crystal	space group	case	theory	remark	result
aqueous cleavage of the Si-As bond of SiH2(OH)-AsH2 (a cluster model of arsenic-doped silicon) by water (helped by H3PO4)	-	explicit solvation by 3 extra waters, 1 molar etchant, direct channel, not via an adduct	ωB97M-V/SMD//B3LYP-D4	this method missed its lab check	Gibbs free energy barrier at 25 °C (largest rise from the reactants or any preceding minimum) 83.4 kJ/mol; log10 of the reaction rate per bond in 1/s from the Eyring equation at 25 °C with 1 M etchant -1.8; decimal logarithm of the second-order Eyring rate coefficient per bond in dm³ mol⁻¹ s⁻¹ at 25 °C and infinite dilution -1.8
H-Ge(111) surface with each top Ge atom singly terminated	-	etch step (*Ge)Ge(OH)3 + H2O(g) → *GeH + Ge(OH)4(g) (H2O breaking the last Ge-Ge back bond), simulation box with 1.25 nm² in-plane area	r²SCAN+rVV10	-	outward dipole moment of the cell at the TS relative to the unreacted surface 0.35 e Å; transition-state Hirshfeld charge of the reacting oxygen atom -0.14 e; transition-state Hirshfeld charge of the reacting hydrogen atom 0.09 e; outward surface dipole change per cell from before to after the step, with any gas-phase product removed 0.08 e Å
Nb(CH₃)F₄ + Al(CH₃)₃ → Nb(CH₃)₂F₃ + Al(CH₃)₂F (gas-phase ligand exchange)	-	-	r²SCAN-D4//ωB97X-D3(BJ)	not checked against measurements	enthalpy of reaction at 298 K -27.7 kJ/mol
IrSi	Pnma	MnP-type structure, axes b < a < c, in shear on (100) along [010], other stresses relaxed	DFT-r2SCAN	-	energy increase ΔE relative to the unsheared crystal at 17.5% shear strain 91.2 meV/atom
clean Mo(110)	-	band of the C-C stretch of CH3 bonded to C (mixed with the bend of CH bonded to two C and two Mo; C-C stretch of C bonded to three C and Mo; one mode per cell) at the reacting site after the step Pt(MeCp)Me3 → Pt(MeCp)Me2* + Me*, computational cell 1.1 nm² in area	rev-vdW-DF2	such values missed their lab check in r2SCAN+rVV10; other bonds also changed, which the equation doesn't show; the product may have lower forms	ω_harm 1278 1/cm
F at a subsurface interstitial site of Si-terminated Mo₃Si(110)	-	most favorable subsurface site in the top 2.15 Å for the most weakly adsorbed atom at a coverage of 4.4 F atoms per nm² (3 per supercell), the rest left on the surface	rev-vdW-DF2	-	ν_min(F) (lowest of 3 modes, fixed host) 337 1/cm; middle of the three vibrational frequencies of F (host atoms fixed) 367 1/cm; largest of the three fluorine vibration frequencies in the rigid-lattice approximation 478 1/cm
CHC(C)CH(O)CC on the (100) surface of iridium	-	-	rev-vdW-DF2	this method missed its lab check	formation energy E_f with respect to gaseous CH₄, H₂O and H₂ 8.14 eV
reaction Cu(CF2C(O)CHC(CF3)O)(cod)* → Cu(cod)* + CF2C(O)CHC(CF3)O* on Al/Cu-terminated η2-CuAl(001) (axes b < c < a)	-	cod: 1,5-cyclooctadiene	RPBE//rev-vdW-DF2	this method puts whole depositions too far uphill	reaction energy E_rxn, non-interacting separate adsorbates -0.91 eV
heavily tin-doped InAs (F-43m, 1.1×10²¹ dopant atoms/cm³ on 6.25% of the arsenic sites)	-	ordered doping with neutral centers, lattice parameters constrained to undoped r2SCAN+rVV10 values, excluding spin-orbit coupling	TASK on r²SCAN geometries	not checked against measurements	spectral weight of the unfolded band at the Fermi surface 57 %; projection of the band onto Sn atoms at the Fermi surface 19 %; projected weight of the undoped band on the atom to be replaced, at the Fermi surface 4.6 %
gaseous GaCl2(NiPr2)	-	name: dichloro(diisopropylamido)gallium	ωB97M-V//ωB97X-D3(BJ)	-	weight of N-centered 2p orbitals in the vertical-ionization hole orbital 70 %; weight of C-centered 2p orbitals in the vertical-ionization hole orbital 15 %; weight of Ga-centered 4p orbitals in the vertical-ionization hole orbital 5 %; hole-orbital RMS radius (vertical ionisation) 1.7 angstrom
H₂ on Si-terminated TaSi₂(10-12) with 9.2 Cl atoms per nm² preadsorbed	-	slab area 1.53 × 10⁻¹⁴ cm² per cell	rev-vdW-DF2	this method missed its lab check on clean surfaces; the surface itself rearranges; the layer rearranges into a lower form than its reference; may include a further rebuilding of the surface; the layer is metastable	ΔE_ads (negative for stable adsorption) -0.06 eV; change in E_ads with respect to the pristine surface (positive = less strongly bound) 0.00 eV
C on O's site near the interface of amorphous HfO2 on amorphous In3GaZn2O8	-	2.5 Å into the amorphous In3GaZn2O8 from interface 1	HISS	one site in one model; shallow levels aren't counted; includes a wider rearrangement of the stack; its depth differs with its charge	energetically favored charge state with the Fermi level at the top of the valence band of amorphous In₃GaZn₂O₈ 6 e; stable charge state at the CBM of amorphous In₃GaZn₂O₈ 2 e
amorphous SiO₂ capped with amorphous Al₂O₃	-	O atom (bonded to 2 Si at 1.62 Å with an angle of 125°; 2.6 Å from the defect's centre; 1.3 Å into the amorphous SiO2 from the interface) at interstitial H (charge -1; 3.8 Å into the amorphous SiO2 from the interface) in a stack	PBEsol ΔSCF on HSE06 geometries	atoms' shifts narrowly missed their lab check; one small model of the interface; atoms move off their sites; includes this model's interface dipole	O 1s CLS vs. mean BE inside defect-free a-Al₂O₃ -0.40 eV; O 1s core-level shift in the initial-state approximation, relative to the average for atoms inside the amorphous Al₂O₃ in the absence of the defect -0.85 eV; final-state contribution to the O 1s core-level shift relative to the mean line inside defect-free amorphous Al₂O₃ 0.45 eV
amorphous In-Ga-Zn-O (In:Ga:Zn = 1:1:4)	-	Zn atom (bonded to 4 O; 2.97 Å from the defect) at interstitial H (charge +1; as a hydroxyl; nearest metals Zn at 2.4 Å, Ga at 2.4 Å, Zn at 2.6 Å, In at 2.7 Å and Ga at 2.8 Å)	DFT-r2SCAN	such values missed their lab check; a learned potential made the glass; includes a lasting rearrangement of the glass	⁶⁷Zn NQCC (C_Q) 11.4 MHz; electric-field-gradient (EFG) asymmetry η 0.45
amorphous In-Ga oxide (In:Ga = 2:1)	-	O atom (bonded to 2 In and 1 Ga; 2.89 Å from the defect) at an O vacancy holding one H (charge +1; as H on metal; the missing O was bonded to 1 In and 2 Ga; nearest metals Ga at 1.8 Å, Ga at 2.0 Å, In at 2.6 Å, In at 3.3 Å and In at 3.3 Å)	DFT-r2SCAN	not checked against measurements; a learned potential made the glass; without the cell's charged background, about 0.2 eV higher per unit of positive charge; with the core hole its sign may differ	initial-state O 1s binding energy relative to the average for oxygen in the defect-free film -0.14 eV; ΔE_B(O 1s, initial state) with respect to the same site in the defect-free cell 0.13 eV
Sr,Ta-codoped polar orthorhombic HfO₂ (Pca2₁) with 3.12% Sr and 6.25% Ta on the cation sites	-	stress-free boundary conditions, one quasirandom Hf₂₉Ta₂SrO₆₄ simulation cell, whole-cell polarization switching that swaps polar and spacer layers	DFT-PBEsol	the same calculation in r2SCAN+rVV10 missed its lab check; another path to the same state is lower; real films switch at far lower fields	intrinsic coercive field for forward switching, from the steepest slope of the energy path 14.5 MV/cm; E_c,int from the path's maximum slope, backward direction 12.7 MV/cm
alpha-GaN	-	interstitial Ta (Taᵢ), total spin moment of 1 μB in the +4 charge state and 0 μB in the +3 charge state, with a metastable structure in the +4 charge state	DFT-HSE06	the same atoms are lower as another defect; an unsure charge correction; such values missed their lab check	FWHM at 0 K of the luminescence from electron capture by a centre of charge +4 0.41 eV
the reaction Ru(CH2CHCH2)2(cod)* → Ru(CH2CHCH2)(CH2CCH2)(cod)* + H* on Ru(0001) precovered with 7.5 O per nm²	-	1.59 nm² cell, cod: 1,5-cyclooctadiene	harmonic transition-state theory on r²SCAN+rVV10//rev-vdW-DF2	the same calculation in rev-vdW-DF2 missed its lab check on clean surfaces' barriers; may be too fast, as any rise to the separated fragments isn't counted	log10 of the forward rate constant in s⁻¹ at 200 °C 3.2; log10 of the forward rate constant in s⁻¹ at 300 °C 4.9; log10 of the forward rate constant in s⁻¹ at 400 °C 6.0
gaseous SnF4(AsH3)	-	name: (arsine)tetrafluorotin	binary-encounter-Bethe (BEB) theory on G0W0 levels//ωB97X-D3(BJ)	this method missed its lab check	maximum total electron-impact ionization cross section 12.1 Å²
ordered Mg₀.₇₅Cd₀.₂₅Te	P-43m	Ni substitutional on Mg (Ni_Mg), ordered alloy, elemental reference states for all atomic chemical potentials	r²SCAN+rVV10 with HSE06 band edges	not checked against measurements	formation energy (E_F = E_g/2) 2.58 eV; lowest-formation-energy charge state at midgap 0.00 e
OH/H-terminated Si(100)-(2×1) (one of each per dimer, all OH on the same side of the dimer row)	-	Cl atom (in Cl3Sn; bonded to Sn; accepting an H bond from O; one of 3 alike) of reacted SnCl4 (split into Cl3Sn (on Si) and Cl (on Si)), adsorption density 0.85 nm⁻²	r²SCAN ΔSCF on r²SCAN+rVV10 geometries	not checked against measurements; the surface is metastable, as it has a lower form; other products may be lower	Cl 2p3/2 core-electron binding energy shift (ΔCEBE) relative to Cl bound to Sn in an isolated SnCl₄ molecule -2.90 eV; initial-state contribution to the Cl 2p3/2 core-level shift relative to Cl bonded to Sn in gas-phase SnCl₄ -1.27 eV; electronic relaxation part of the chlorine 2p3/2 XPS shift, referenced to Cl attached to Sn in SnCl₄ vapour -1.63 eV
gaseous InMe2(SiH3)	-	name: dimethyl(silyl)indium	G0W0@ωB97X-D3(BJ)//ωB97X-D3(BJ)	-	BE of occupied level 1 (levels counted from the highest, degeneracies grouped) 9.0 eV
A-La₂O₃	-	interstitial H (Hᵢ), charge -1, D3d symmetry, local vibrational mode: the highest of 3, 2-fold degenerate	DFT-r2SCAN	-	fractional contribution of the defect's hydrogen atom to the kinetic energy of the mode 0.94
NH₃-assisted hydrolysis of the Si–N bond in the silicon nitride cluster model Si(NHSiH₃)(NH₂)₂-NH₂ in aqueous solution	-	1 M etchant, 3 more waters treated explicitly, associative channel	ωB97M-V/SMD//B3LYP-D4	this method missed its lab check; the change with temperature is unreliable; ωB97M-V's Si-N barriers are far below those from measured etch rates	Gibbs free energy barrier at 80 °C (largest rise from the reactants or any preceding minimum) 81.8 kJ/mol; log10 of the reaction rate per bond in 1/s from the Eyring equation at 80 °C with 1 M etchant 0.8
layered hexagonal (held flat) Al0.75Sc0.25N with Hf on 6.25% of the cation sites and compensating vacancies on 2.08% of the cation sites	-	clamped to the wurtzite phase's (0001) plane at -2% biaxial strain, one quasi-random Al32Sc12Hf3N48 cell	DFT-r2SCAN	the same calculation in HSE06 missed its lab check	calculated band-gap energy (counting any defect levels) 2.09 eV
amorphous In-Ga-Zn-O (In:Ga:Zn = 1:3:6)	-	O atom (bonded to 2 Ga and 1 Zn; 2.72 Å from the defect) at an O vacancy holding one H (charge -1; as H on metal; the missing O was bonded to 1 Ga and 2 Zn; nearest metals Ga at 1.8 Å, Zn at 1.9 Å, Zn at 2.5 Å, Ga at 2.9 Å and Zn at 3.4 Å)	DFT-r2SCAN	not checked against measurements; a learned potential made the glass; it may ionize in a larger cell; metals trap two of the electrons, and in HSE06 such forms are almost never as stable as charge +1; without the cell's charged background, about 0.2 eV higher per unit of positive charge; with the core hole its sign may differ	initial-state O 1s binding energy relative to the average for oxygen in the defect-free film -0.25 eV; ΔE_B(O 1s, initial state) with respect to the same site in the defect-free cell 0.14 eV
gaseous HfCl4(NCMe)	-	name: (acetonitrile)tetrachlorohafnium	binary-encounter-Bethe (BEB) theory on G0W0 levels//ωB97X-D3(BJ)	not checked against measurements	σ_ion (total, electron impact, 12 eV) 0.399 Å²; σ_ion (total, electron impact, 15 eV) 3.77 Å²; σ_ion (total, electron impact, 20 eV) 9.61 Å²; σ_ion (total, electron impact, 30 eV) 17.5 Å²; σ_ion (total, electron impact, 50 eV) 23.5 Å²; σ_ion (total, electron impact, 70 eV) 24.5 Å²
m-phase HfO₂(001) contacted on both sides by Ti₃AlC(001)	-	Hf atom (bonded to 4 O at 1.98 to 2.47 Å, 1 Al at 2.97 Å and 1 Ti at 3.19 Å; 3.4 Å from the defect's centre; 2.6 Å into the monoclinic HfO2(001) from the electrode's outer plane) at F on O's site (2.7 Å into the monoclinic HfO2(001) from the electrode's outer plane) in a stack	PBEsol ΔSCF on r²SCAN geometries	atoms' shifts narrowly missed their lab check; one small model of the interface; atoms move off their sites; the stack's own moments are left out; a final state screened by an electron from the metal, up to 1 eV under the poorly screened one; the oxide's binding energies are probably too high	Hf 4f core-level shift relative to the free HfF₄ molecule (solid BE from E_F, molecular BE from E_vac) -9.04 eV
reaction Al(CH₃)₂Cl* + ZrI₄* → Al(CH₃)₂ClI* + ZrI₃* on D0₂₃-structured ZrAl₃(110) with Al termination	-	-	rev-vdW-DF2	this method puts whole depositions too far uphill	reaction energy E_rxn, non-interacting separate adsorbates 0.66 eV
Hf(NH)Cl₂ on the Hf/N-terminated (100) surface of HfN	-	-	rev-vdW-DF2	-	N–H bond distance in the adsorbate 1.02 angstrom
C	Fd-3m	defect pair of S at a substitutional site and Mg at a substitutional site (S_C–Mg_C), charge +1, spin 1/2, about C3v symmetry, nucleus: Mg with 9 C at 1.82 to 2.24 Å and 1 S at 2.16 Å, part of the defect, 1.82 Å from the atom with the most spin	DD-PBE0 on HSE06 geometries	the isotropic part lacks core polarization	A_iso(²⁵Mg) -77.0 MHz; axial component b of the ²⁵Mg hyperfine tensor (A_∥ = A_iso + 2b) -0.24 MHz
monoclinic HfO₂	-	defect pair of interstitial Cu and an Al substitutional on Hf (Cuᵢ–Al_Hf), charge -1, spin 1/2, about C1 symmetry, nucleus: Cu with 2 O at 1.92 to 1.95 Å, 1 Al at 2.53 Å and 3 Hf at 2.60 to 2.84 Å, part of the defect and with the most spin	r²SCAN on HSE06 geometries	this charge is never the stable one	∫(ρ↑ − ρ↓) dV over the atom's Voronoi cell 0.259 electrons